Computed values

## TaAg2LiTe4 [No. 111]
r2SCAN+rVV10 results
ΔHf: -0.40 eV per atom